DFT results

formula & system & theory & NH$_2$ displacement along the outward normal at t = 8 fs [Å] & NH$_2$ displacement along the outward normal at t = 16.95 fs [Å] & NH$_2$ displacement along the outward normal at t = 30.45 fs [Å] & NH$_2$ displacement along the outward normal at t = 48.45 fs [Å] & NH$_2$ displacement along the outward normal at t = 70.95 fs [Å] \\
\hline
initially bare TiN(100), then modified (added H: 5.6 per nm²) & recoil ejection of NH2 from the surface, kick along the outward normal to the group NH2 as a whole, which has 2 N-Ti bonds to the surface and whose N lies 0.71 Å below the highest atom, 0.71 nm² cell at 0 K, one trajectory after a recoil of 4.055 eV & r²SCAN molecular dynamics & 0.53 & 1.02 & 1.54 & 2.03 & 2.51 \\